Simulation summary

* SrGaAlTeSe3 [Aem2]: DFT (PBEsol) polycrystalline shear wave velocity 1.979 km s⁻¹, θD from elastic constants 216.6 K